At the r2SCAN level, TaPd6Al in P4/mmm (-1% uniaxial strain along [001]) shows a calculated band gap of 0.00 eV.
At the PBEsol+DMFT level, Co2HfSi2 in I4/mmm, #139 (uniaxial [110] strain of +2%) shows a calculated band gap of 0.00 eV.
According to HSE12, Ba3Cu6SiGe2 in C2/m, #12 (+2.25% biaxial strain parallel to (001)) has a calculated band gap of 0.00 eV.
At the PBEsol level, ZrTa2Fe3 in P4/mmm, #123 (ferromagnetic (110) planes stacked antiferromagnetically) shows a calculated band gap of 0.00 eV.